Crystal, Symmetry, System, Functional, Remark, Result
purple gold (AuAl2), -, "(111) surface plane, 6.9-Å-thick slab", PBEsol, -, surface formation energy 1.19 J/m2
Cu3RhCo2Al6, Cmmm, -, vdW-DF2, doubtful, highest spin moment of any atom 0.479 μ_B